Calculated properties

HSE06+D3 gives SnPtS4 (P2/m) an energy of mixing from SnS2 and PtS2 in the P-3m1 structure of -11.05 meV/atom.